Computed values

PbInBr3 in Cmcm by r2SCAN+rVV10 → net magnetization 0.00 Bohr magnetons per atom
Br6 In2 Na1 Y1 in P2$_{1}$/c by r²SCAN → net magnetization 0.00 Bohr magnetons per atom
Cd2 O3 Tl2 in C2/m by r2SCAN+rVV10 → net magnetization 0.00 Bohr magnetons per atom
Hf1 O8 Te2 Zr1 in P2$_{1}$ by r2SCAN+D4 → net magnetization 0.00 Bohr magnetons per atom
Cu11 Sb2 V3 in P4mm by r²SCAN → net magnetization 0.00 Bohr magnetons per atom
Cl2 Hg2 P1 in C2/m by r2SCAN+rVV10 → net magnetization 0.00 Bohr magnetons per atom
Al5 Sr4 in P$\bar{3}$m1 by r²SCAN → net magnetization 0.00 Bohr magnetons per atom
Ba1 In1 Rb1 Te3 in Cmcm by r2SCAN+rVV10 → net magnetization 0.00 Bohr magnetons per atom
K3ScV2O8 in P-3m1 by r²SCAN → net magnetization 0.00 Bohr magnetons per atom
tetragonal zircon BiVO$_{4}$ by r²SCAN → net magnetization 0.00 Bohr magnetons per atom
perovskite CdSnO$_{3}$ by r2SCAN+rVV10 → net magnetization 0.00 Bohr magnetons per atom
Ba1 Br1 H1 O1 in Pnma by r²SCAN → net magnetization 0.00 Bohr magnetons per atom
witherite (BaCO$_{3}$) in Pnma by r²SCAN → net magnetization 0.00 Bohr magnetons per atom
Th3Cu4Sn4 in Immm by PBEsol → net magnetization 0.00 Bohr magnetons per atom
Cu2Al2HTe4 in P1 by r²SCAN (remark: the magnetic order is undecided) → net magnetization 0.00 Bohr magnetons per atom
NiCuSb2 in P-3m1 by PBE → net magnetization 0.00 Bohr magnetons per atom
As1 Ru1 Se1 in P2$_{1}$/c by r2SCAN+rVV10 → net magnetization 0.00 Bohr magnetons per atom
Ge1 O6 Sr1 Te1 in P312 by r²SCAN → net magnetization 0.00 Bohr magnetons per atom
Ag1 Ir1 La1 Sn2 in P4/nmm by r²SCAN → net magnetization 0.00 Bohr magnetons per atom
trirutile-type Al$_{2}$TeO$_{6}$ by r²SCAN → net magnetization 0.00 Bohr magnetons per atom
LiBiO3 in R-3 by r²SCAN → net magnetization 0.00 Bohr magnetons per atom
CaGe2O5 in Pbam by r²SCAN → net magnetization 0.00 Bohr magnetons per atom
Cd2 Cl1 P3 in C2/c by r2SCAN+rVV10 → net magnetization 0.00 Bohr magnetons per atom
glaserite-type Rb$_{3}$YV$_{2}$O$_{8}$ by r²SCAN → net magnetization 0.00 Bohr magnetons per atom
Li1 O1 Rb1 in Cmce by optB86b-vdW → net magnetization 0.00 Bohr magnetons per atom
NaCl-type LuS by r2SCAN+rVV10 → net magnetization 0.00 Bohr magnetons per atom
N1 O2 V6 in P$\bar{3}$1m by r²SCAN → net magnetization 0.00 Bohr magnetons per atom
Ba2 Zn1 in I4/mmm by r²SCAN → net magnetization 0.00 Bohr magnetons per atom
Ca1 H2 Pd1 in P4/mmm by r²SCAN → net magnetization 0.00 Bohr magnetons per atom
F6 Na1 Sb1 in R$\bar{3}$ by r²SCAN → net magnetization 0.00 Bohr magnetons per atom
Cd1 Ni6 Sb1 in P4/mmm by r²SCAN (remark: the magnetic order is undecided) → net magnetization 0.00 Bohr magnetons per atom
F6 Pb1 Sn1 Sr1 in Cmcm by r2SCAN+rVV10 → net magnetization 0.00 Bohr magnetons per atom